Computed values

At the r²SCAN level, BaPd$_3$Sb$_2$ (No. 12) shows an electrons per atom (filled shells, Sb 5p) of 3.7 and a band centre from the Fermi level (filled shells, Sb 5p) of -3.29 eV. According to r²SCAN, RbK₅F₆ (#12) has a nearest neighbours (K–F) of 2.62 Å and a nearest neighbours (Rb–F) of 2.75 Å. At the r²SCAN level, Co5Ni (Cmmm) shows a calculated band gap of 0.00 eV. At the r²SCAN+U+rVV10 level, TlMnVBr$_6$ (No. 5) shows a nearest neighbours (V–Br) of 2.54 Å, a nearest neighbours (Mn–Br) of 2.67 Å and a nearest neighbours (Tl–Br) of 3.23 Å.